DFT results

We ran TPSSh on Ti2PbO5 [Pmmn, orthorhombic] (at p = 1.5 GPa) and found that its calculated E_g^dir is 3.259 eV.
When Bi2OSe2 [C2/m, monoclinic] is calculated with rVV10, the calculated band gap is 0.64 eV.
We ran GGA-PBEsol on NbLaSr2O6 [C2/m, monoclinic] and found that its ΔE_f is -3.13 eV per atom.
When IrZrSb [F-43m, cubic] is calculated with GGA-PBEsol, the average volume per atom is 20.7 Å3/atom.
When In4TiZr3Sc4 [C2/m, monoclinic] is calculated with PET-OMat-S (machine-learned potential), the ΔE_f is -0.29 eV per atom.
When LiLaAg2P2 [P-3m1] is calculated with GGA-PBEsol, the lowest zone-centre optic mode frequency (negative when imaginary) is 80.03 cm^-1.
When RhCu2Al [F-43m] is calculated with HSE06 hybrid DFT, the density of states within about 0.2 eV of the Fermi energy is 0.301 states/eV per atom and the average band velocity magnitude at E_F is 9.354 10⁵ m/s.
When B4AsP3 [Cm, monoclinic] is calculated with HISS, the calculated band gap is 1.96 eV.